With DD-RSH-CAM, we obtain for interstitial B in Aurivillius-phase SrBi2Ta2O9 (Cmc21) a d_NN(B–O) at q = +3 of 1.35 Å and a d_NN(B–O) at q = +1 of 1.46 Å.